Q: What does rev-vdW-DF2 give for SiH4 adsorbed on Co/Si-terminated CoSi(100) precovered with 8.5 Cl per nm² (1.17 nm² cell) (remark: the surface itself rearranges)?
A: The Bader charge on the adsorbate (net) is 0.01 e, the change in surface work function after adsorption is -0.01 eV and the highest-frequency harmonic mode of the adsorbate is 2181 cm⁻¹.

Q: What does r2SCAN meta-GGA give for an O atom (bonded to 1 In, 1 Ga and 2 Zn at 1.87 to 2.17 Å) in amorphous In-Ga-Zn oxide (In:Ga:Zn = 1:1:4) (defect-free, quenched sample 2) (remark: such values missed their lab check; a learned potential made the glass)?
A: The ¹⁷O QCC (C_Q) is 2.24 MHz and the η (EFG) is 0.46.